When TiTaCo4Pt2 in Pmm2 is calculated with PET-OMat-S (machine-learned potential), the lowest q = 0 optical phonon frequency ν_opt (minus sign if imaginary) is 101.4 cm⁻¹.